Calculations on a pair made of P substituting for Si and the O interstitial in beta-trisilicon tetranitride (net spin 1 μB at charge -2 and 0 μB at charge -3, in a metastable form at charge -3) with HSE (remark: one charge is never the lowest (negative U)) yield a (2-/3-) defect level above the top of the valence band of 4.48 eV and a (2-/3-) defect level below the bottom of the conduction band of 1.28 eV.
Calculations on an O atom (neighbours Ga at 1.83 Å (which has 4 O), In at 2.10 Å (2 O), In at 2.12 Å (6 O); 3.21 Å from the defect) at an O vacancy holding one H (charge 0; as H on metal; the missing O was bonded to 1 In, 1 Ga and 1 Zn; nearest metals Ga at 1.7 Å, Zn at 1.9 Å, In at 2.5 Å, In at 3.7 Å and In at 3.9 Å) in amorphous In-Ga-Zn oxide (In:Ga:Zn = 2:1:1) with HSE06 on r²SCAN geometries (remark: a learned potential made the glass; it may ionize in a larger cell; this form is never the stable one in HSE06) yield a s-like net spin within the atom's PAW radius of 0.006 electrons and a p-orbital spin population in the atom's PAW sphere of 0.040 electrons.